| crystal | functional | d_TS(ad–Cu), shortest, lowest-barrier hop [angstrom] | z_TS − z_top(clean) for the lowest-barrier hop [angstrom] | Bader charge in the transition state (TS) of the easiest hop [e] | absolute Hirshfeld spin moment of the adatom at the saddle point of the easiest hop [μB] |
|---|---|---|---|---|---|
| single Al atom adsorbed on the Cu(110) surface at a biaxial tensile strain of 3% | r2SCAN+rVV10 | 2.32 | 1.06 | 1.11 | 0.00 |